Formula	Symmetry	System	Functional	Remark	Result	observed
Cd3Sn2SeTe4	R3m	-	PBEsol	doubtful: it relaxed to a cell whose proportions differ from the given one's by over 8%	density of states within about 0.2 eV of the Fermi level 0.234 states/eV per atom	-
Gd2AgZn	P4/mmm	-1% biaxial strain in the (001) plane	PBEsol	-	density of states within about 0.2 eV of the Fermi level 0.898 states/eV per atom; mean Fermi velocity 2.722 10⁵ m/s; spin polarisation near the Fermi level 8.80 %; largest spin moment on one atom 7.127 μB; energy relative to the unstrained cell 1.217 meV/atom; mean in-plane stress, positive in tension -0.789 GPa	-
Hf8MnCo2Ni	C222	-	PBE	-	formation energy -0.25 eV/atom	-
MnFe2Si	Fm-3m	-	PBEsol+SOC	-	largest spin moment on one atom 2.428 μB; largest orbital moment on one atom, in size 0.014 μB	-
CrFe4Rh	F-43m	-	r2SCAN	doubtful; without LO-TO splitting	highest zone-center phonon 441 cm-1	-
Bi3SbTe6	R-3m	R-3m order with 17% unlike pairs	MS-B86bl	doubtful: it includes the strain energy of another functional's geometry	energy relative to the R3m order -0.110 meV/atom	-
WNI	-	2D sheet	PBEsol+U	-	density of states within about 0.2 eV of the Fermi level 0.519 states/eV per atom	-
Nb2MoAl12	Cm	-	TM	-	theoretical band gap 0.00 eV	-
La2AsBi	P4/mmm	on the lattice of Y2AsBi	LDA	-	density of states within about 0.2 eV of the Fermi level 0.142 states/eV per atom	-
Mg3ZnGe8O20	Pm	-	HSE06	-	onset of strong absorption (10 per μm) 5.926 eV; reflectance at 589 nm 8.727 %; refractive index at 589 nm 1.839; extinction coefficient at 589 nm 0.000; refractive index at 193 nm 2.158; extinction coefficient at 193 nm 0.250	-
Na3SiH7	P4/mbm	-	PET-MAD-S 1.6 (machine-learned potential)	without LO-TO splitting	highest zone-center phonon 1910 cm-1	-
ScF3 (scandium trifluoride)	P63/mmc	-	PBEsol	-	density 4.325 g/cm³; mean distance to the nearest neighbour 2.101 Å; lattice constant a 3.738 Å; lattice constant c 6.470 Å; mean distance from the Sc site to its 11 nearest neighbours 2.302 Å	ScF3 (Pm-3m): density = 2.5 g/cm³
FeAu2In	Pmmm	+3% uniaxial strain along [100], other dimensions held	r2SCAN	-	density of states within about 0.4 eV of the Fermi level 0.523 states/eV per atom; largest spin moment on one atom 3.134 μB; energy relative to the unstrained cell 6.610 meV/atom; uniaxial stress, positive in tension 4.096 GPa	-
C4H6N2Te4	P-1	at 1 GPa	r²SCAN+D3(BJ)-ATM	-	hole mass (harmonic mean over directions) 0.614 m_e	-
Ni2CuIn5	Imm2	-	HSE06	-	formation energy -0.04 eV/atom	-
Sc4IrCu3	I4/mmm	I4/mmm order with 42% unlike pairs	PET-MAD-S 1.6 (machine-learned potential)	-	energy relative to the P4/mmm order 0.221 meV/atom	-
CaLaGaSn	Amm2	-	r2SCAN	-	transverse speed of sound in a polycrystal 2.453 km/s; elastic Debye temperature 262.4 K	-
In2AlN2P	P3m1	-	sX-LDA	-	theoretical band gap 0.00 eV	-
BaMgTe2	P4/mmm	-	r2SCAN	-	shear modulus (Hill average) 19.92 GPa; Young's modulus (Hill average) 50.33 GPa; elastic constant C11 61.64 GPa; elastic constant C12 30.87 GPa; elastic constant C13 13.76 GPa	-
AgGaSO	Pc	P1 order with 50% unlike pairs	r2SCAN	-	density 5.449 g/cm³; mean distance to the nearest neighbour 2.083 Å; lattice constant a 6.092 Å; lattice constant b 7.669 Å; lattice constant c 5.955 Å; β of the conventional cell 98.64 °	-
InZr3Bi5	P6/mmm	-	rMS-RPBEl	doubtful	density of states within about 0.2 eV of the Fermi level 0.654 states/eV per atom	-
Lu3C2	P-3m1	-	PET-MAD-S 1.6 (machine-learned potential)	-	elastic constant C44 42.67 GPa; Poisson's ratio (Hill average) 0.238	-
orthorhombic copper germanide	-	+2% uniaxial strain along [100], other dimensions held	optB88-vdW	-	density of states within about 0.2 eV of the Fermi level 0.265 states/eV per atom	-
WCo2	C2/m	-	r2SCAN	-	Poisson's ratio (Hill average) 0.307; longitudinal speed of sound in a polycrystal 5.846 km/s; transverse speed of sound in a polycrystal 3.085 km/s; elastic Debye temperature 450.1 K	-